Computed values

| formula | space group | system | method | remark | net spin within the atom's Voronoi cell [electrons] | p-projected spin magnetization within the atom's PAW sphere [electrons] | d contribution to the site's PAW-sphere spin magnetisation [electrons] |
|---|---|---|---|---|---|---|---|
| monoclinic hafnium oxide | P21/c | Mg-Ti pair (MgHf–TiHf), charge -1, spin 1/2, about C1 symmetry, nucleus: Hf with 7 O at 2.05 to 2.23 Å, 2.23 Å from the atom with the most spin | HSE06 | this charge is never the stable one | -0.012 | -0.001 | -0.012 |